substitutional hydrogen on an oxygen site, H_O, in amorphous indium tungsten zinc oxide (In:W:Zn = 3:1:2), site average, E_F at the conduction-band edge, referenced to ½O2 and ½H2 by DD-PBE0 (remark: a learned potential made the glass; not checked against measurements; single trapped electrons weren't searched, and may be lower in hybrids; at some sites another trap is over 1 eV lower) => defect formation energy E^f[X^q] for q = -1 3.31 eV
the aqueous cleavage of the Si-O bond of SiF3-OSn(OH)3 (a cluster model of a silicate of Sn) by H3PO4, 3 further explicit waters, etchant at 1 mol/L, associative path by ωB97M-V/SMD//B3LYP-D4 (remark: this method missed its lab check; in ωB97M-V/SMD it lies below a neighboring minimum, so is no barrier from that side; includes the metal's uptake of water; the metal may hold too few waters; forms with a further bridge, which can be much lower, were left out) => G(TS4) − G(separated reactants) for H transfer at 25 °C -43.1 kJ mol⁻¹
quartz (SiO2) (No. 154), S–Sn defect pair (SO–SnSi), net magnetization 0 μB (q = 0), 1 μB (q = -1) by DD-r2SCAN => (0/-1) defect level above the top of the valence band 7.91 eV, (0/-1) defect level below the bottom of the conduction band 2.67 eV
a-InGaZnO4 with 6.9 surface OH sites per nm², band of the O-H stretch of OH bonded to Ga (one mode per cell) at the reacting site before the step O-HfCl3* + H2O → O-HfCl2(OH)* + HCl (earlier: HfCl4 binds at O-H and loses Cl as HCl), in-plane cell area of 1.2 nm² by DFT-PBEsol (remark: not checked against measurements; one small patch, and a learned potential made the glass; other bonds also changed, which the equation doesn't show; rough, from few k-points) => integrated IR absorption intensity per cell, summed over both in-plane polarisations 15 km/mol
Cu(hfac)(cod) adsorbed on Al-terminated θ-CuAl2(001) precovered with 3.8 CH3 per nm², 1.83 nm² cell, cod: 1,5-cyclooctadiene, hfac: hexafluoroacetylacetonate by optB88-vdW//rev-vdW-DF2 (remark: the same calculation in rev-vdW-DF2 missed its lab check on clean surfaces; the surface itself rearranges; a bond is so stretched that an adsorbate may be little more than its pieces; an adsorbed state may be short-lived; it may split as it lands; the search may have missed a lower arrangement of the layer) => E_ads (negative if bound) -3.82 eV
zincblende BP (No. 216), Sr replacing B (SrB), Δμ_i = 0 for all elements, relative to the elemental phases by DFT-HSE06 (remark: not converged with the cell's size; not checked against measurements) => E_form (E_F at midgap) 7.79 eV, q minimizing the formation energy E_f(q) at E_F = E_g/2 above the VBM 0.00 e, formation energy at the VBM for charge state +1 7.32 eV, formation energy at the VBM for charge state 0 7.79 eV, formation energy at the VBM for charge state -1 8.85 eV
AlH(CH3)2* on Al3Ti(110) (Al-terminated) with 10.0 Cl per nm² pre-adsorbed, in-plane cell area 1.4 nm² by r2SCAN+rVV10//rev-vdW-DF2 (remark: the same calculation in rev-vdW-DF2 missed its lab check on clean surfaces; the surface itself rearranges; an adsorbed state may be short-lived; the layer has a lower arrangement that the search missed; may include a further rebuilding of the surface) => E_ads (negative if bound) -1.43 eV
reaction NH3(a) + Br(a) → NH2(a) + HBr(a) on Sc/Si-terminated (010) ScSi (axis setting c < a < b) by rev-vdW-DF2 => TS N···H distance (bond cleavage) 2.24 Å, d_TS(H-Br), forming bond 1.47 Å, transition-state imaginary-mode wavenumber with immobile slab atoms, sign dropped 461 1/cm, transition-state net Bader charge of the adsorbate -0.80 e, ZPE correction to the forward barrier -0.18 eV
an N vacancy with added 2 H near the interface of Si3N4 on the polar faces of GaN, 5.1 Å into the amorphous Si3N4 from interface 1, the Ga face, (0001), of GaN against Si3N4 by TASK (remark: one site in one model; the passivant doesn't stay bonded at the defect; includes a wider rearrangement of the stack; the same calculation in HSE06 missed its lab check) => E_t − E_v (+3/+2), GaN 1.04 eV, E_t − E_v (+2/+1), GaN 1.59 eV
a-In-Zn-O (cation ratio In:Zn = 2:1), O atom (bonded to 4 In; 3.15 Å from the defect) at an O vacancy holding two H (charge +2; as one H on metal and a hydroxyl; the missing O was bonded to 1 In and 2 Zn; nearest metals Zn at 1.7 Å, In at 2.1 Å, Zn at 2.5 Å, In at 3.4 Å and In at 3.5 Å) by DFT-r2SCAN (remark: not checked against measurements; a learned potential made the glass; without the cell's charged background, about 0.2 eV higher per unit of positive charge; with the core hole its sign may differ) => O 1s XPS binding energy shift (initial-state approximation) referenced to the mean of all O sites in the defect-free film 0.51 eV, initial-state O 1s core-level binding energy shift relative to the same atom in the defect-free structure -0.06 eV
a-In-Ga-O (cation ratio In:Ga = 2:1), Ga atom (bonded to 5 O; 3.47 Å from the defect) at an O vacancy holding two H (charge +2; as one H on metal and a hydroxyl; the missing O was bonded to 2 In and 2 Ga; nearest metals Ga at 1.9 Å, In at 2.2 Å, In at 2.3 Å, Ga at 3.3 Å and Ga at 3.5 Å) by HSE06 on r2SCAN geometries (remark: such values missed their lab check; a learned potential made the glass) => ⁷¹Ga QCC (C_Q) 17.0 MHz
WSi2 (No. 139), vacancy-assisted Be migration, Si-site substitutional–vacancy pair, vacancy also on the Si site by DFT-r2SCAN (remark: not checked against measurements; may not be converged with the cell's size) => E_b(solute–vacancy), with E_b > 0 for attraction -0.46 eV
Cu3Sn (No. 59), D0a, axes ordered b < c < a, shear system (010)[001] with the remaining five stress components relaxed by DFT-PBEsol => shear component of the Cauchy stress at an imposed shear strain of 1.4% 0.81 GPa, shear component of the Cauchy stress at an imposed shear strain of 3.5% 1.92 GPa, shear component of the Cauchy stress at an imposed shear strain of 7% 3.54 GPa, shear component of the Cauchy stress at an imposed shear strain of 8.8% 4.21 GPa, shear component of the Cauchy stress at an imposed shear strain of 10.5% 4.72 GPa, shear component of the Cauchy stress at an imposed shear strain of 12.2% 4.86 GPa
non-crystalline HfSiO4, reaction Si-O + CH3OH → Si-OCH3 + H-O of one molecule with one Si-O bond, for cleavage of one typical Si–O bond of length 1.66 Å, Si center bound to 4 O, departing O bound to 1 Si and 2 Hf, angles at O of 100° and 101° to the bond by transition-state theory on r2SCAN+rVV10 (remark: not checked against measurements; a learned potential made the glass; other bonds change too; the search is unsure in glasses with a metal; the highest of 2 saddles; includes the molecule's move from another atom, where it may react more easily; a higher saddle may lie on the way; no tunnelling or back reaction) => log₁₀ k (k in s⁻¹, from the reactant complex, 400 °C) -2.2, log₁₀ k (k in s⁻¹, from the reactant complex, 900 °C) 4.3
the reaction N2H4* → NH2NH* + H* on Ru(0001) precovered with 1.9 chd per nm², 1.59 nm² cell, chd: 1,3-cyclohexadiene by rev-vdW-DF2 (remark: this method missed its lab check on clean surfaces' barriers) => activation energy from the adsorbed reactant 0.75 eV, activation barrier for the back reaction starting from separately adsorbed products 1.60 eV
NiO (100) surface, no adsorbates, etch step CCl4(g) → CCl3 (on 2 Ni) + Cl (on 1 Ni), where the CCl3 is held only through its Cl, with no bond from its C to the surface (CCl4 breaking its C-Cl bond), surface area of 1.38 nm² per cell by r2SCAN+rVV10 (remark: no Hubbard U) => interatomic Cl-C distance in the activated complex (bond cleaved by the reaction) 2.60 Å, ω_imag at the TS, lower bound on its absolute value 100 1/cm
HfZrO4 (Pc), Y on Zr's site next to interstitial H, polar orthorhombic phase, Hf and Zr in alternate (001) planes, charge -1, spin 1/2, about C1 symmetry, nucleus: Y with 7 O at 2.15 to 2.36 Å and 1 H at 2.69 Å, part of the defect, 5.09 Å from the atom with the most spin by DFT-HSE06 (remark: hardly checked against measurements for such a metal; this charge is never the stable one; the isotropic part lacks core polarization) => ⁸⁹Y hyperfine A-tensor eigenvalue of smallest magnitude 0.61 MHz, ⁸⁹Y hyperfine A-tensor eigenvalue of second-largest magnitude 0.81 MHz, yttrium-89 principal hyperfine coupling of greatest magnitude 0.98 MHz
P-doped Si3Ge (P-4m2, 0.521% of Si sites substituted, 1.9×10²⁰ cm⁻³), ordered alloy, neutral-dopant supercell, site adjacent to 4 Si atoms, cell held at the pristine r2SCAN lattice, -42m point symmetry at the site, spin-orbit coupling omitted by DFT-r2SCAN (remark: not checked against measurements; another form is close in energy, and other methods may prefer it) => scattering potential of the dopant for conduction electrons (product of cell volume and r.m.s. matrix element, wave vector change 0.40 Å⁻¹, 0.20 eV from the band edge) 22 eV Å³
the reactant complex of the gas-phase protolysis WH2Cp2 + HBr → WHCp2Br + H2, singlet by ωB97X-D3(BJ) => molar entropy at 298 K and 1 bar referenced to the isolated reactants -131.1 J/(mol K), Hirshfeld group charge Q of the atoms originating from the first reactant 0.11 e
a-Ga-Zn-O (cation ratio Ga:Zn = 5:1), O atom (bonded to 3 Ga and 1 Zn at 1.88 to 2.39 Å), no defects, quench #5 by r2SCAN with semicore states (remark: such values missed their lab check; a learned potential made the glass) => C_Q (e²qQ/h) of ¹⁷O 3.04 MHz
wurtzite GaN, Li–F defect pair (Li_Ga–F_i), charge -2, spin 1/2, about Cs symmetry, nucleus: N with 4 Ga at 1.93 to 1.97 Å, 2.76 Å from the atom with the most spin by DD-PBE0 on HSE06 geometries => isotropic part of the nitrogen-14 hyperfine tensor 12.8 MHz, nitrogen-14 anisotropic hyperfine parameter (A∥ − a)/2 3.75 MHz, ¹⁴N nuclear quadrupole coupling constant 0.19 MHz, N↑ − N↓ in the atom's Voronoi cell 0.068 electrons
Si-centred dangling bond with mixed Si₂Ge back-bonding in HfO2/SiO2/Si0.75Ge0.25(001) strained to Si, 0.4 Å into the Si0.75Ge0.25 from interface 1, the upper (001) face of Si0.75Ge0.25 against SiO2, total charge 0, reaction: Si-H + H′2 → Si-H′ + HH′ by HISS (remark: one path at one site in one model; the same calculation in HSE06 missed its lab check) => energy of the final state relative to the initial state 0.36 eV
wz-AlN:Ca,Zr with 16.7% Ca and 16.7% Zr as percentages of all cation sites, (0001) layer, -1% biaxial strain, one quasi-random Al32Ca8Zr8N48 structure, lowest polarization-inversion path found with no constraint on the path, 48 formula units by HSE06 on r2SCAN+rVV10 geometries (remark: not checked against measurements) => switching barrier E_b 21.1 meV per formula unit
sandwich of non-crystalline SiO2 between TiN(001) slabs (oxygen content raised by 1.7 atoms per nm²), N atom (bonded to 1 Si at 1.72 Å and 5 Ti at 2.16 to 2.66 Å; 3.0 Å from the defect's centre; 0.5 Å outside the electrode's outer plane) at an N vacancy (in the electrode's outer plane) in a stack by DFT-r2SCAN (remark: one small model of the interface) => Bader partial charge q of nitrogen (ground state) -2.12 e